Calculated properties

- Li2ReF6 [P42/mnm, #136]: r2SCAN quadrupole coupling size (Re) 370 MHz, highest NQR line (Re) 101 MHz
- La6BiAs2S3 [C2/m]: r2SCAN+rVV10 elastic constant (C44) 74.3 GPa, elastic constant (C55) 33.2 GPa, elastic constant (C66) 30.3 GPa, elastic constant (C15) 20.8 GPa, elastic constant (C25) -10.4 GPa, elastic constant (C35) -7.4 GPa
- K2Hg2NiBr8 [P-1]: r2SCAN+U+rVV10 largest spin moment within a sphere 1.65 μB
- K2ZnBr4 [P21/m]: r2SCAN+rVV10 electron mass (at 9° from c) 0.37 m_e, electron mass (along b) 0.39 m_e, electron mass (at 9° from the normal to the bc plane) 0.44 m_e
- C12H16FeN2O8 [C2/m, #12]: r2SCAN+rVV10 energy above hull 152 meV/atom, cohesive energy 4.83 eV/atom, density 1.79 g/cm³
- Hf6SnSb2 [P-62m, #189]: r2SCAN energy of formation -0.44 eV/atom
- Sr2Ag4In5 [Immm, #71]: r2SCAN field gradient Vzz (Sr) 4.36 ×10²¹ V/m², field gradient's asymmetry (Sr) 0.13, quadrupole coupling size (Sr) 32.2 MHz, highest NQR line (Sr) 5.36 MHz, field gradient Vzz (Ag) -5.58 ×10²¹ V/m², field gradient's asymmetry (Ag) 0.32
- V3Mo3Ge2 [R32, #155]: r2SCAN interband ε2 (0.5 eV) 58, interband ε2 (0.75 eV) 59, interband ε2 (1 eV) 56, interband ε2 (1.25 eV) 44, interband ε2 (1.5 eV) 41, interband ε2 (2 eV) 36
- Ba2Ru3O8 [C2/m, #12]: r2SCAN hole mass (along c) 4.4 m_e, hole mass (along b) 9.5 m_e
- Pd2OF3 [Pm, #6]: r2SCAN nearest neighbours (Pd–O) 2.00 Å, nearest neighbours (Pd–F) 2.12 Å
- β-Li3AlF6: r2SCAN shifted to the HSE06 gap onset of direct absorption at 1 per μm 10.66 eV, calculated onset above band gap 0.21 eV, onset of direct absorption at 10 per μm 11.13 eV, direct absorption at 589 nm 0.00 per μm, efficiency of an ideal solar cell 0.5 μm thick by direct absorption 0.0 %
- KCdZnBr5 [C2/c, #15]: r2SCAN+rVV10 electrons per atom (filled shells, Br 4p) 5.7, band centre from the valence band top (filled shells, Br 4p) -1.25 eV